First-principles data

With DFT (r2SCAN), we obtain for an O atom (neighbours Ga at 1.86 Å (which has 4 O), Zn at 1.94 Å (4 O), Zn at 2.06 Å (4 O), Zn at 2.09 Å (5 O); 2.32 Å from the defect) at an O vacancy (charge +2; the missing O was bonded to 1 In and 3 Zn; nearest metals Zn at 2.1 Å, In at 2.2 Å, Zn at 2.7 Å, Zn at 2.8 Å and Ga at 3.3 Å) in amorphous InGaZnO4 of low density (5.53 g/cm³) (remark: not checked against measurements; a learned potential made the glass; without the cell's charged background, about 0.2 eV higher per unit of positive charge; with the core hole its sign may differ) an initial-state O 1s core-level binding energy shift relative to the O average in the defect-free film of 0.71 eV and a defect-induced initial-state shift in the O 1s binding energy of the same atom of 1.00 eV.